When the (100) surface of tetragonal YOCl (P4/nmm) (5.8 Å film) is calculated with HSE06@PBE, the ionization potential (IP) is 7.1 eV.